{"formula": "cubic AgPt4La", "sg": "No. 216", "case": "gold-for-silver substitution (Au_Ag), substituted fraction x = 1/4", "xc": "MACE-MPA-0 (machine-learned potential)", "energy of substitution [eV]": -0.05}
{"formula": "TiNb2C", "sg": "Pmn21", "xc": "PET-MAD-S 1.6 (machine-learned potential)", "bulk modulus K [GPa]": 162}
{"formula": "tetragonal Yb2H2BrCl", "sg": "No. 99", "xc": "HSE", "Debye temperature (elastic) [K]": 181.1}
{"formula": "cubic indium germanate", "sg": "No. 227", "case": "nickel-for-indium substitution (Ni_In), substituted fraction x = 1/8", "xc": "r2SCAN+rVV10", "energy of substitution [eV]": 3.51}
{"formula": "tetragonal NiLaGeN", "sg": "No. 129", "case": "(100) facet, 3.8-Å-thick slab", "xc": "EV93", "mean density of states in a window of roughly ±0.2 eV centred on EF [states/eV per atom]": 0.230}
{"formula": "monoclinic ordered CoSbTe0.5S0.5", "sg": "No. 4", "xc": "GGA-PBEsol", "volume [Å3/atom]": 18.5}
{"formula": "KSnF3", "sg": "R-3", "xc": "r²SCAN", "effective mass of electrons [m_0]": 1.14}
{"formula": "YC", "sg": "C2/m", "case": "(010) surface, 7.0 Å film", "xc": "r²SCAN", "mean density of states in a window of roughly ±0.2 eV centred on EF [states/eV per atom]": 0.589}
{"formula": "C14 Mn2Hf", "sg": "No. 194", "case": "titanium-for-hafnium substitution (Ti_Hf), substituted fraction x = 1/12", "xc": "r²SCAN", "remark": "doubtful", "mean density of states in a window of roughly ±0.4 eV centred on EF [states/eV per atom]": 0.960, "spin polarisation near the Fermi level [%]": -0.82, "cell spin magnetic moment [Bohr magnetons]": 13.35, "maximum atom-resolved spin moment [Bohr magnetons]": 3.128}
{"formula": "orthorhombic ordered Ge0.0625Si0.9375", "sg": "No. 25", "case": "neutral silicon vacancy defect (Vac_Si) (site 8 of 11), supercell of 32 atoms, under silicon-rich conditions", "xc": "r2SCAN-L", "remark": "doubtful: it includes the strain energy of another functional's geometry", "defect formation energy [eV]": 3.79}
{"formula": "cubic ZnCo2Si", "sg": "No. 225", "case": "(110) facet, 7.9-Å-thick slab", "xc": "r2SCAN+rVV10", "remark": "doubtful: it includes the strain energy of another functional's geometry", "surface energy γ [J/m2]": 2.18}
{"formula": "MgPd2Sb", "sg": "Fm-3m", "case": "(110) surface, 11.4 Å film", "xc": "HSE", "mean density of states in a window of roughly ±0.2 eV centred on EF [states/eV per atom]": 0.310}
{"formula": "tetragonal ordered InP0.5Sb0.5", "sg": "No. 122", "case": "(110) facet, 8.8-Å-thick slab", "xc": "r²SCAN", "valence band maximum below the vacuum level [eV]": 5.10}
{"formula": "tetragonal PtRhYSi2", "sg": "No. 119", "case": "neutral interstitial oxygen atom (O_i), 25-atom simulation cell, with respect to the elemental phases", "xc": "HSE", "remark": "doubtful: it includes the strain energy of another functional's geometry", "defect formation energy [eV]": -2.21}
{"formula": "monoclinic ordered K0.5Na0.5TlBr2", "sg": "No. 10", "xc": "r²SCAN", "unit-cell parameter a [Å]": 7.891, "lattice parameter b [Å]": 4.547, "unit-cell parameter c [Å]": 8.069}
{"formula": "rhombohedral VP2S6", "sg": "No. 146", "case": "two-dimensional crystal, 1L", "xc": "r2SCAN+rVV10", "maximum atom-resolved spin moment [Bohr magnetons]": 1.360}